First-principles data

crystal & symmetry & system & theory & remark & result \\
\hline
NH$_2$/H-terminated AlN(10-10) (one NH$_2$ on each surface Al, one H on each surface N) & - & band of the bend of NH bonded to three Al (the higher in wavenumber of 2 such; 2 modes per cell) at the reacting site before the step N-H* + HfCl4 → N-HfCl3* + HCl, cell area 0.9 nm² & r²SCAN+rVV10 & not checked against measurements & IR intensity per cell with the field normal to the surface 0.1 km/mol \\
β-Si$_3$N$_4$(0001) with 6.0 OH/nm² and 6.0 NH/nm² & - & reaction O-H* + RuO4 → O-RuO3(OH)*, 1.50 nm² slab cell, gas phase at 10 Pa & transition-state theory on rev-vdW-DF2//r²SCAN+rVV10 & this method missed its lab check on sticking probabilities; the product can fall back, so it assumes a further step that takes 1 s; the slab has a lower form & log10(net TOF / s⁻¹) at 150 °C, without competing reactions -20.7; log10(net TOF / s⁻¹) at 250 °C, without competing reactions -19.1; log10(net TOF / s⁻¹) at 350 °C, without competing reactions -18.0; log10(net TOF / s⁻¹) at 450 °C, without competing reactions -17.2 \\
gas-phase ion-pair formation e⁻ + PCl2(NHtBu) → PCl(NHtBu)⁺ + Cl⁻ + e⁻ & - & - & PBE0-D3(BJ)//ωB97X-D3(BJ) & not checked against measurements & thermochemical threshold at 0 K 6.55 eV \\
dissociation of gas-phase Ru(O$_2$CH)⁻ into Ru and O$_2$CH⁻ & - & - & ωB97M-V//ωB97X-D3(BJ) & not checked against measurements; an atom's spin-orbit lowering may be too small & reaction energy for dissociation at 0 K 1.47 eV \\
underdense amorphous InGaZnO$_4$ of density 5.24 g/cm³ & - & In atom (bonded to 6 O; to 5 O without the defect; 2.72 Å from the defect) at interstitial H (charge +1; as a hydroxyl; nearest metals Zn at 2.4 Å, Zn at 2.4 Å, In at 2.7 Å, In at 2.7 Å and In at 2.7 Å) & r²SCAN & such values missed their lab check, which had only other elements; a learned potential made the glass & nuclear quadrupole interaction constant C_Q(¹¹⁵In) 192 MHz; quadrupolar asymmetry parameter η$_Q$ 0.37 \\
a free-standing (101) film of 6 cation layers cut from tetragonal (P42/nmc) HfO2 & - & indexed on a 3.6 × 3.6 × 5.2 Å cell, bare, doped with 2 Dy for Hf and 1 O vacancy per 45 Å² cell, dopants in the outermost cation layer & one-shot HSE06 on r²SCAN+rVV10 orbitals and geometries & not checked against measurements; the doped film is only metastable & solution energy (taking up bixbyite Dy2O3 and giving off monoclinic HfO2) -0.877 eV per Dy \\
indium monophosphide (InP) & - & gallium at the indium position, neutral defects at 1e20 cm⁻³ & HSE06 (partly with r²SCAN force constants) + T-matrix and Boltzmann transport & the same calculation in r2SCAN missed its lab check & avg. phonon-defect scattering rate (ΔIFC only, f = 0.5 THz) 0.0040 ns⁻¹; avg. phonon-defect scattering rate (ΔIFC only, f = 1 THz) 0.094 ns⁻¹; avg. phonon-defect scattering rate (ΔIFC only, f = 1.5 THz) 1.1 ns⁻¹; avg. phonon-defect scattering rate (ΔIFC only, f = 2 THz) 9.0 ns⁻¹; avg. phonon-defect scattering rate (ΔIFC only, f = 3 THz) 14 ns⁻¹ \\
L12 TaIr$_3$ & Pm-3m & (110) single crystal, in-plane transport perpendicular to [001], fully diffuse surface scattering (p = 0) & r²SCAN + a Boltzmann size-effect model & not checked against measurements; its bulk resistivity comes from a calculation that missed its lab check & ρ$_{film}$ (5 nm, 295 K) 17.9 μΩ·cm; ρ$_{film}$ (10 nm, 295 K) 13.6 μΩ·cm; ρ$_{film}$ (20 nm, 295 K) 11.0 μΩ·cm \\
low quartz (silicon(IV) oxide) & - & copper at the silicon position, charge 0, spin 3/2, about C2 symmetry, nucleus: Si with 4 O at 1.61 to 1.63 Å, 3.11 Å from the atom with the most spin, mean of 2 alike, the lower in isotropic coupling's size of 2 such & HSE06 & - & Voronoi spin population of the atom 0.007 electrons; local p-channel spin population (PAW-sphere projection) 0.002 electrons; N$_d$↑ − N$_d$↓ in the atom's PAW sphere 0.005 electrons \\
N_i at the asymmetric 70° GB (10 -6 -4 1)/(8 -6 -2 -9), hcp Ru & - & MLIP stability rank 1/130 (rank 1 most stable), solute coverage 0.99 atoms/nm² & LAK + Landauer transport & the same calculation in r2SCAN missed its lab check on pure metals' clean boundaries & solute-induced increase in specific grain boundary resistance -0.025 fΩ m²; RA 0.740 fΩ m²; ⟨R⟩ for electrons impinging from the (10 -6 -4 1) grain 50.9 %; ⟨R⟩ for electrons impinging from the (8 -6 -2 -9) grain 56.8 %; area-normalised Landauer conductance, G/A 0.7285 ×10¹⁵ S/m² \\
the reaction Al(CH3CH(CH2)CH3)3I* → Al(CH3CH(CH2)CH3)3* + I* on Al/Sc-terminated Al3Sc(111) & - & - & RPBE//rev-vdW-DF2 & an adsorbate has partly split & activation energy (E$_a$) relative to the adsorbed reactant state 0.06 eV \\
gas-phase dissociative electron attachment e⁻ + MoMeCl4 → MoCl4 + CH3⁻ & - & - & CCSD(T)//ωB97X-D3(BJ) & not checked against measurements; some of this molecule's thresholds have a large triples correction & thermochemical threshold at 0 K 1.00 eV \\
molybdenum hemicarbide (Mo$_2$C) & Pbcn & hydrogen interstitial, most stable position, H coordination: 6 Mo + 2 C, H source: H$_2$(g) & PBEsol on rescaled r²SCAN geometries & not checked against measurements & E$_{sol}$ (no ZPE) -0.04 eV; solution energy with zero-point vibrational energy (ZPVE) evaluated at the r2SCAN level -0.03 eV \\
La-doped HfO2/SiO2 on Si(001) & - & Si atom (bonded to 4 O at 1.59 to 1.66 Å; 2.4 Å into the amorphous SiO2 from the Si/SiO2 interface at the channel's upper face) in a stack & HSE06 ΔSCF & atoms' shifts narrowly missed their lab check; one small model of the interface; the frozen core made Si's shifts 12% too large in test molecules; includes this model's interface dipole & Si 2p chemical shift from the average binding energy in the bulk-like region of the elemental Si 4.11 eV \\
gaseous IF6 & - & name: iodine hexafluoride & PBE0-D3(BJ)//ωB97X-D3(BJ) & not checked against measurements & first vertical ionization energy 11.21 eV; adiabatic IP 10.59 eV; electron affinity at the fixed neutral geometry 4.09 eV; AEA 5.07 eV; VDE of the anion 5.84 eV \\
Mo-for-Ru substitution in amorphous Ru$_{50}$Ti$_{50}$ & - & mean value over the sites sampled & PBEsol on r²SCAN geometries & not checked against measurements; a learned potential made the glass & substitution energy relative to bulk Mo and bulk Ru 0.79 eV \\
gaseous Ru(allyl)Cl(CO)2⁺ & - & cation of: (allyl)dicarbonylchlororuthenium & ωB97M-V//ωB97X-D3(BJ) & - & multiplicity of the electronic ground state 2 \\
SiO$_2$ on strained Si$_{0.75}$Ge$_{0.25}$(001), lattice-matched in-plane to Si & - & Si dangling bond (backed by two Si and one Ge, a centre of the Pb family) near the interface, 0.9 Å into the Si0.75Ge0.25 from interface 1, total charge 0, reaction: Si-H → H in one of that atom's back bonds & r²SCAN + harmonic transition-state theory & one path at one site in one model; only H's modes are counted, with one too many at the saddle; no tunnelling; the same calculation in HSE06 missed its lab check & KIE (k$_H$/k$_D$) of the forward reaction at 125 °C 1.0; KIE (k$_H$/k$_D$) of the forward reaction at 400 °C 1.0 \\
missing O atom near the interface of amorphous HfO$_2$ with amorphous In$_2$O$_3$ & - & at a depth of 1.6 Å in amorphous In$_2$O$_3$ from interface 2, 4-fold coordinated by In & HSE06 & one site in one model & total spin magnetization in charge state +2 0.00 μB; nearest In–In spacing across the vacancy for q = +2 3.48 Å \\
gas-phase dissociative ionization e⁻ + BH2Et → BHEt⁺ + H + 2 e⁻ & - & - & ωB97M-V//ωB97X-D3(BJ) & not checked against measurements & thermochemical threshold at 0 K 11.19 eV \\
the gas-phase dissociative ionization e⁻ + TeCl(NEtMe) → TeCl⁺ + NEtMe + 2 e⁻ & - & - & B2GP-PLYP-D3(BJ)//ωB97X-D3(BJ) & not checked against measurements & thermochemical threshold at 0 K 10.81 eV \\
Si$_2$H$_6$ adsorbed on the Mo(110) surface precovered with 3.6 × 10^14 Br atoms/cm² & - & surface cell area 1.12 nm² & rev-vdW-DF2 & this method missed its lab check on clean surfaces; it may split as it lands & adsorption energy, with more negative values meaning stronger binding -1.97 eV \\
bare Si(001)-2×1 surface & - & reaction SbH3(g) → SbH2* + H* (dissociative adsorption) at neighbouring atoms of two dimers in one row (bare Si and bare Si), 2.36 nm² surface cell & HSE06-D3(BJ)//r²SCAN+rVV10 & not checked against measurements; a state with two lone dangling bonds may have a lower, spin-polarized form & energy of the product relative to the separated reactants -2.61 eV \\
gas-phase reaction PF3 + H2O → PF2(OH) + HF & - & - & PBE0-D3(BJ) & not checked against measurements & ΔH(298 K) of reaction 15.7 kJ/mol; ΔrS(298 K, 1 bar) 0 J/(mol K) \\